We ran LAK on r2SCAN geometries on a Ga atom (bonded to 4 O at 1.81 to 1.86 Å) in amorphous Ga2O3 (defect-free, quenched sample 7) (remark: such values missed their lab check; a learned potential made the glass) and found that its ⁷¹Ga quadrupole coupling C_Q (eQV_zz/h) is 16.7 MHz. We ran LAK on r2SCAN geometries on a Ga atom (with a share of the trapped electrons; neighbours O at 1.88, 1.88 and 1.89 Å; nearest metal In at 2.61 Å; 3.06 Å from the defect) at interstitial H (charge -1; as a hydroxyl; nearest metals Ga at 2.3 Å, In at 2.5 Å, In at 2.5 Å, In at 2.8 Å and Ga at 3.1 Å) in amorphous In-Ga-O with In:Ga = 1:2 (remark: such values missed their lab check; a learned potential made the glass; metals trap two of the electrons, and in HSE06 such forms are almost never as stable as charge +1; includes a lasting rearrangement of the glass) and found that its ⁷¹Ga quadrupole coupling C_Q (eQV_zz/h) is 28.3 MHz and its EFG asymmetry parameter η is 0.38.